Simulation summary

- monoclinic HfO2 [P21/c], Si on Hf's site next to W on Hf's site, charge 0, spin 1, about C1 symmetry, nucleus: Si with 4 O at 1.65 to 1.72 Å, part of the defect, 3.65 Å from the atom with the most spin: HSE06 N↑ − N↓ in the atom's Voronoi cell 0.006 electrons, PAW-sphere s spin population of the atom 0.002 electrons, spin-up minus spin-down p occupation in the atom's PAW sphere 0.002 electrons
- diamond-cubic Ge [Fd-3m], C on Ge's site next to N on Ge's site, at the measured lattice, charge 0, spin 1/2, about C3v symmetry, nucleus: Ge with 4 Ge at 2.45 Å, 5.78 Å from the atom with the most spin, mean of 3 alike: HSE06 N↑ − N↓ in the atom's Voronoi cell 0.015 electrons, PAW-sphere s spin population of the atom 0.001 electrons, spin-up minus spin-down p occupation in the atom's PAW sphere 0.008 electrons
- hexagonal La2O3 [P-3m1], Al on La's site next to Zr on La's site, charge 0, spin 1/2, about Cs symmetry, nucleus: Zr with 5 O at 2.05 to 2.34 Å and 1 Al at 3.12 Å, part of the defect and with the most spin: DD-PBE0 on HSE06 geometries (remark: this charge is never the stable one) N↑ − N↓ in the atom's Voronoi cell 0.461 electrons
- silicon, Au_{Si}-Na_{i} complex, charge +1, spin 1/2, about Cs symmetry, nucleus: Si with 3 Si at 2.33 to 2.36 Å and 1 Au at 2.42 Å, with the most spin, mean of 2 alike: r²SCAN on HSE06 geometries (remark: the ground state is unsure) N↑ − N↓ in the atom's Voronoi cell 0.166 electrons
- gallium nitride, Mn_{Ga}-Sc_{Ga} complex, charge +1, spin 3/2, about Cs symmetry, nucleus: Ga with 4 N at 1.93 to 1.98 Å, 3.25 Å from the atom with the most spin, mean of 2 alike: r²SCAN on HSE06 geometries N↑ − N↓ in the atom's Voronoi cell 0.006 electrons
- 4H-silicon carbide, Pt_{Si} center, 4H polytype, charge +1, spin 1/2, on the hexagonal site of Si, about Cs symmetry, nucleus: Si with 4 C at 1.87 to 1.90 Å, 3.14 Å from the atom with the most spin: PBEsol on HSE06 geometries N↑ − N↓ in the atom's Voronoi cell 0.016 electrons
- HfZrO4 [Pc], F on O's site next to F on O's site, polar orthorhombic phase, Hf and Zr in alternate (001) planes, charge +1, spin 1/2, on the O site with 1 Hf and 2 Zr at a mean 2.11 Å and the O site with 2 Hf and 1 Zr at a mean 2.11 Å, about C1 symmetry, nucleus: F with 2 Hf at 2.14 to 2.28 Å and 1 Zr at 2.33 Å, part of the defect, 2.33 Å from the atom with the most spin: HSE06 (remark: this charge is never the stable one) N↑ − N↓ in the atom's Voronoi cell 0.011 electrons
- rutile SnO2 [P42/mnm], Cd on Sn's site, charge -1, spin 1/2, about C2h symmetry, nucleus: Sn with 6 O at 2.01 to 2.08 Å, 3.63 Å from the atom with the most spin, mean of 4 alike: DD-PBE0 on HSE06 geometries N↑ − N↓ in the atom's Voronoi cell -0.001 electrons